DFT results

crystal	space group	case	functional	hole mass (harmonic mean over directions) [m_e]	energy relative to the unstrained cell [meV/atom]	mean in-plane stress, positive in tension [GPa]
monoclinic Mo4SSe7	Cm	(100) biaxial strain, ε∥ = +2.4%, ε⊥ = 0	PBE+D3(BJ)	0.799	14.92	5.064